Crystal & Symmetry & Case & Theory & Remark & Result \\
\hline
orthorhombic Ta$_{2}$NbC$_{3}$ & Immm & (001) surface plane, d$_{slab}$ = 9.4 Å & PBE & - & D(E) averaged from about 0.2 eV below to about 0.2 eV above E$_{F}$ 0.393 states/eV per atom \\
orthorhombic CuSe$_{2}$ & Pnnm & (001) surface plane, d$_{slab}$ = 9.5 Å & PBE & - & D(E) averaged from about 0.2 eV below to about 0.2 eV above E$_{F}$ 0.594 states/eV per atom \\
FeB-type TiSi & Pnma & (100) surface, 6.4 Å film & LDA & - & D(E) averaged from about 0.2 eV below to about 0.2 eV above E$_{F}$ 0.574 states/eV per atom \\
1T-FeCl$_{2}$ & P$\bar{3}$m1 & two-dimensional structure, layer count 2 & rev-vdW-DF2 & - & D(E) averaged from about 0.2 eV below to about 0.2 eV above E$_{F}$ 0.803 states/eV per atom; spin polarization ratio near the Fermi energy -100 %; max. atomic spin moment m$_{s}$ 3.498 μ_B \\
L12 TaCo3 & Pm-3m & (111) surface, 6.2 Å film & PBEsol & - & D(E) averaged from about 0.2 eV below to about 0.2 eV above E$_{F}$ 1.773 states/eV per atom \\
hexagonal ZrN & P6$_{3}$/mmc & (10$\bar{1}$0) surface plane, d$_{slab}$ = 8.3 Å & PBE & - & D(E) averaged from about 0.2 eV below to about 0.2 eV above E$_{F}$ 0.387 states/eV per atom \\
trigonal Pd$_{3}$CuSn$_{4}$ & P$\bar{3}$m1 & (10$\bar{1}$0) surface plane, d$_{slab}$ = 7.1 Å & r²SCAN+D3(BJ)-ATM & doubtful & D(E) averaged from about 0.2 eV below to about 0.2 eV above E$_{F}$ 0.444 states/eV per atom \\
hexagonal Sn & P6$_{3}$/mmc & (0001) surface plane, 15.4 Å film with H-terminated surfaces & PBE & - & D(E) averaged from about 0.2 eV below to about 0.2 eV above E$_{F}$ 0.025 states/eV per atom \\
Ag & - & (001) slab, ≈10-Å-thick layer & PBEsol & - & D(E) averaged from about 0.2 eV below to about 0.2 eV above E$_{F}$ 0.256 states/eV per atom \\
alpha-Bi & - & (11$\bar{2}$0) surface plane, d$_{slab}$ = 11.4 Å & RPBE & doubtful & D(E) averaged from about 0.2 eV below to about 0.2 eV above E$_{F}$ 0.121 states/eV per atom \\
rhombohedral Zr$_{2}$CN & R$\bar{3}$m & (11$\bar{2}$0) surface plane, d$_{slab}$ = 9.9 Å & WC & - & D(E) averaged from about 0.2 eV below to about 0.2 eV above E$_{F}$ 0.408 states/eV per atom \\
ScCoSi & Pnma & (010) surface, 4.0 Å film & PBEsol & - & D(E) averaged from about 0.2 eV below to about 0.2 eV above E$_{F}$ 0.913 states/eV per atom \\
orthorhombic CoNiCu & Imm2 & (010) surface plane, d$_{slab}$ = 9.0 Å & PBEsol & - & D(E) averaged from about 0.2 eV below to about 0.2 eV above E$_{F}$ 1.284 states/eV per atom; spin polarization ratio near the Fermi energy -76.35 %; max. atomic spin moment m$_{s}$ 1.869 μ_B \\
hexagonal close-packed Ir & - & (10$\bar{1}$0) surface plane, d$_{slab}$ = 7.1 Å & vdW-DF-C09 & - & D(E) averaged from about 0.2 eV below to about 0.2 eV above E$_{F}$ 1.324 states/eV per atom \\
PtSeTe & P3m1 & sheet, 2 layers & PBE & - & D(E) averaged from about 0.2 eV below to about 0.2 eV above E$_{F}$ 0.226 states/eV per atom \\
MnP-type ZrTe & Pnma & (010) surface, 7.6 Å film & WC & - & D(E) averaged from about 0.2 eV below to about 0.2 eV above E$_{F}$ 0.652 states/eV per atom \\